Computed values

r2SCAN predicts that Cr at the Zn position in rhombohedral IGZO (R3m, #160) (ordered model, charge +2, 2 unpaired electrons) has a d(Cr–O) for the 3 closest O atoms of 1.80 Å, a radial force constant kr between Cr and each of its 3 nearest O neighbours of 14.8 eV/Å², a distance between Cr and its 4th closest O neighbour of 1.88 Å, a Cr–O stretching force constant for the 4th nearest O atom of 7.4 eV/Å², a distance between Cr and its 5th closest O neighbour of 2.18 Å and a Cr–O stretching force constant for the 5th nearest O atom of -0.6 eV/Å².